rhombohedral ordered Sc<sub>0.625</sub>Al<sub>0.375</sub>N (R-3m), 4 GPa by r2SCAN → volume change -1.661 %
trigonal PbTi<sub>2</sub>SiO<sub>8</sub> (P3m1), 2 GPa by PBEsol → volume change -2.046 %
hexagonal AuCuGa<sub>2</sub>O<sub>4</sub> (P-6m2), 3 GPa by PBEsol → volume change -1.743 %
tetragonal BaCaHf<sub>2</sub>O<sub>6</sub> (I-42m), 4.5 GPa by PBEsol → volume change -2.656 %
tetragonal Pb<sub>2</sub>CoZnS<sub>4</sub> (P4/mmm), 1 GPa by PBEsol → volume change -2.147 %
hexagonal Mg<sub>2</sub>AsTe<sub>2</sub> (P6<sub>3</sub>/mmc), 3 GPa by PBEsol → volume change -6.118 %
hexagonal Y<sub>2</sub>InGaO<sub>6</sub> (P-6m2), 1.5 GPa by PBE → volume change -0.977 %
trigonal PbGeCSi (P3m1), 1.5 GPa by rev-vdW-DF2 → volume change -2.591 %
tetragonal HfSiO<sub>4</sub> (P-42<sub>1</sub>m), 5 GPa by r2SCAN → volume change -1.902 %
rhombohedral CuBiTe<sub>2</sub> (R3m), 2 GPa by PBE → volume change -5.447 %
tetragonal CoAg<sub>3</sub>Cu<sub>2</sub> (P4mm), 1.5 GPa by PBE → volume change -1.277 %
hexagonal Ta<sub>2</sub>Al<sub>3</sub>C<sub>4</sub> (P6<sub>3</sub>/mmc), 10 GPa by r2SCAN → volume change -3.979 %
trigonal Nb<sub>5</sub>Mn<sub>5</sub>Si<sub>6</sub> (P31m), 2 GPa by PBE → volume change -1.260 %
tetragonal MgH<sub>2</sub>, 4 GPa by PBE → volume change -6.949 %
Li2PbTiO4 (I-4m2), at 4 GPa by PBE → volume change -3.373 %
HfO2 (P6422), at 1 GPa by PBE (remark: doubtful: the cell's symmetry or starting geometry may have kept it from a lower structure) → volume change -1.393 %
tetragonal Sr<sub>2</sub>ZrNbO<sub>6</sub> (P4/mmm), 4.5 GPa by PBE → volume change -2.601 %
tetragonal CaSrHf<sub>2</sub>O<sub>6</sub> (P4/mmm), 10 GPa by PBEsol → volume change -4.995 %
ScNbO4 (P-4m2), at 15 GPa by PBE → volume change -7.368 %
trigonal Ta<sub>2</sub>Nb<sub>5</sub>VN<sub>8</sub> (P3m1), 6 GPa by r2SCAN → volume change -2.397 %
tetragonal GeBi<sub>2</sub>Se<sub>2</sub>Te<sub>2</sub> (I-4m2), 2 GPa by PBE → volume change -4.252 %
trigonal Cd<sub>3</sub>SeTe<sub>2</sub> (P3m1), 1.5 GPa by LDA → volume change -2.800 %
hexagonal Mg<sub>2</sub>Ni, 15 GPa by PBE → volume change -15.01 %
rhombohedral ordered Ge<sub>0.25</sub>Si<sub>0.75</sub>C (R3m), 20 GPa by PBEsol → volume change -9.402 %